Calculated properties

bare TiN(100) slab, MoCl5 adsorbed on a full inhibitor layer of 1-octanethiol (bound by OctSH → C8H17S* + ½ H2; 5.6 per nm²), less one molecule per cell,, 1.78 nm² cell by r2SCAN+rVV10 (remark: not checked against measurements; the adsorbed precursor is ionized, so this holds only at about one per cell; the reference layer relaxed to a lower form) → adsorption energy of the intact molecule, negative when bound -0.99 eV
(2×2) oxygen-covered Ru(0001) surface (¼ ML in threefold hcp sites), tricarbonyl(trimethylenemethane)ruthenium adsorbed on a full inhibitor layer of (dimethylamino)trimethylsilane (bound by SiMe3(NMe2) → SiC3H9* + C2H6N*; 1.1 per nm²), less one molecule per cell,, 1.76 nm² cell by rev-vdW-DF2//r2SCAN+rVV10 (remark: not checked against measurements) → adsorption energy of the intact molecule, negative when bound -2.52 eV
amorphous MoO3 with 4.1 OH per nm² (a model of molybdenum's native oxide), tricarbonyl(trimethylenemethane)ruthenium adsorbed on a full inhibitor layer of pyridine (bound by pyridine → C5H4N* + H*; 2.0 per nm²), 1.46 nm² cell by transition-state theory on optB88-vdW//r2SCAN+rVV10 (remark: not checked against measurements; a structure isn't fully relaxed; one patch of a glass that a learned potential made; with estimated vibrations) → Arrhenius desorption activation energy of the intact molecule at 250 °C 0.93 eV, log10 k_des (k_des in s⁻¹) for desorption of the intact molecule at 150 °C 6.5, log10 k_des (k_des in s⁻¹) for desorption of the intact molecule at 250 °C 8.6, log10 k_des (k_des in s⁻¹) for desorption of the intact molecule at 350 °C 10.0
non-crystalline HfO2 with 6.7 surface OH groups per square nanometer, inhibitor layer of p-toluidine (bound by toluidine + OH* → C7H8N* + H2O), 1.19 nm² cell, 0.8 molecules per nm² by r2SCAN+rVV10 (remark: one patch of a glass that a learned potential made) → projected vdW area of the molecules per unit surface area, overlaps counted once 0.32, diameter of the largest gap in the layer 7.4 Å, mean molecular height above the surface, measured to the topmost atom 3.6 Å